Compound & Symmetry & Theory & Remark & Result \\
\hline
BaRhN & P4/mmm, No. 123 & PBE+D3 & - & formation energy -0.51 eV/atom \\
ordered Na0.5Li0.5I & Pna2_1, No. 33 & r2SCAN+rVV10 & without LO-TO splitting & highest zone-center phonon frequency 301 cm-1 \\
PbZn(SCN)4 & C2, No. 5 & r2SCAN & - & electronic permittivity by r2SCAN 3.44 \\
Li4BeN2 & Immm, No. 71 & HSE06 & - & calculated least direct gap 2.50 eV \\